Computed values

1. decomposition of surface-bound SiH$_{3}$Cl to surface-bound SiH$_{2}$Cl and H on Si-terminated PtSi(011) (b < a < c) bearing an Pt precoverage of 17.7 per nm², supercell area of 1.58 nm²: RPBE//rev-vdW-DF2 (remark: not checked against measurements; an adsorbed state may be short-lived; it may split as it lands) ΔE$_{r}$ (each adsorbed species calculated separately) -1.33 eV